Simulation summary

Formula  Case  Theory  Remark  Estimated kinetic energy of outward center-of-mass motion of escaped SiFO(OH) for a recoil of 19.86 eV [eV]
α-quartz SiO2(0001) (9.7 geminal Si–OH per nm²) modified with HF at 0.7 nm⁻²  recoil ejection of SiF(OH) from the surface, whole SiF(OH) group kicked along the outward surface normal, 2 Si–O bonds to the surface, group's Si atom 3.17 Å below the topmost atom, 1.44 nm² cell, 0 K  r2SCAN molecular dynamics  not checked against measurements  1.74